{"formula": "cubic BaRhP", "sg": "#198", "xc": "r2SCAN", "imaginary part of the interband dielectric function at 0.5 eV": 29, "imaginary part of the interband dielectric function at 0.75 eV": 25, "imaginary part of the interband dielectric function at 1 eV": 24, "imaginary part of the interband dielectric function at 1.25 eV": 20, "imaginary part of the interband dielectric function at 1.5 eV": 14, "imaginary part of the interband dielectric function at 2 eV": 19}
{"formula": "trigonal Rb₂MnTeO₆", "sg": "#163", "xc": "r2SCAN+U", "average on-site plus induced spin moment μs per Mn [Bohr magnetons]": 3}
{"formula": "K4V2O3(SO4)4", "sg": "P-1", "xc": "r2SCAN", "average Bader volume per K atom [Å3]": 20.6, "average Bader volume per V atom [Å3]": 6.8, "average Bader volume per S atom [Å3]": 3.7, "average Bader volume per O atom [Å3]": 17.0}
{"formula": "monoclinic LiAl(SO₄)₂", "sg": "#12", "xc": "r2SCAN", "V/N [Å³/atom]": 11}
{"formula": "tetragonal Mo₂NiB₂", "xc": "r2SCAN", "average interband contribution to Im(ε) in the 800–2500 nm range": 41}
{"formula": "Ba2ZrVO6", "sg": "I4/mmm", "xc": "r2SCAN+U", "elastic stiffness C11 [GPa]": 295, "elastic stiffness C12 [GPa]": 84.7, "elastic stiffness C13 [GPa]": 99.3, "elastic stiffness C33 [GPa]": 343, "elastic stiffness C44 [GPa]": 96.9, "elastic stiffness C66 [GPa]": 105}
{"formula": "CrMnFeGa", "sg": "F-43m", "xc": "r2SCAN", "volume-normalized absorption cross section of a small nanosphere in water (400–700 nm) [μm²/μm³]": 8.8, "volume-normalized absorption cross section of a small nanosphere in water (700–1350 nm) [μm²/μm³]": 6.4}
{"formula": "BaCa2Au4", "sg": "Immm", "xc": "r2SCAN", "Vzz(Ba) [×10²¹ V/m²]": -2.34, "EFG asymmetry parameter η at the Ba site": 0.53, "magnitude of the Ba quadrupole coupling constant [MHz]": 13.3, "highest NQR transition frequency for Ba [MHz]": 6.97, "Vzz(Ca) [×10²¹ V/m²]": 0.62, "EFG asymmetry parameter η at the Ca site": 0.70}
{"formula": "orthorhombic Pd₄Au₃", "sg": "#71", "xc": "r2SCAN", "DOS at the Fermi level (SOC included) [per eV per atom]": 0.86}
{"formula": "Mg2Pd8Te", "sg": "Immm", "xc": "r2SCAN", "real permittivity ε′ at 633 nm": -5.6, "absorptive part ε2 of the complex permittivity for 633 nm light": 17}
{"formula": "tetragonal Na₂NpTiO₆", "sg": "#99", "xc": "HSE06", "calculated direct gap Eg^dir [eV]": 3.47}
{"formula": "rhombohedral ordered Sr₀.₈Ca₀.₂H₂", "sg": "#166", "xc": "r2SCAN", "conduction-band effective mass parallel to the ab plane [m₀]": 0.52, "conduction-band effective mass along c [m₀]": 0.55}
{"formula": "monoclinic Ba₂NpO₂(PO₄)₂", "sg": "#12", "xc": "HSE06", "max. abs. magnetic moment per Np atom (within atomic spheres) [Bohr magnetons]": 0.80}
{"formula": "CsMnInCl4", "sg": "P21/m", "xc": "r2SCAN+U+rVV10", "magnetization M [Bohr magnetons per atom]": 0.0}
{"formula": "Ca6Sn2NS", "sg": "Fm-3m", "xc": "r2SCAN+rVV10", "S 3p PDOS per atom integrated over occupied states": 5.4, "S 3p-band center vs. EF (occupied states) [eV]": -3.82}
{"formula": "TlCeP2Se6", "sg": "P21/c", "xc": "r2SCAN+rVV10", "VBM offset between the two spin channels [eV]": 0.41, "E_CBM(opposite spin) − E_CBM [eV]": 0.60}